Calculated properties

When a free-standing (-101) film of 5 cation layers cut from monoclinic (P21/c) ZrO2 (bare) is calculated with one-shot HSE06 on r2SCAN+rVV10 orbitals and geometries (remark: not checked against measurements), the surface energy σ (mean of both faces) is 1.35 J/m2 and the total energy relative to the bulk m-phase (P21/c) is 597.7 meV per cation.